SnHfGe4Si2O16 in C2/m, no. 12 / DFT (r2SCAN) / volume 10 Å3/atom
HfTiSi2 in P21/m, (010) surface, 3.7 Å film / optB88-vdW / electron work function 4.4 eV
ilmenite NiTiO3 in R-3, (0001) surface, 18.4 Å film / PBEsol+U / maximum local spin moment 1.714 μ_B
PtHfSi2 in Pmn21, no. 31 / PET-OMat-S (machine-learned potential) (remark: without LO-TO splitting) / top zone-centre optical mode 346 1/cm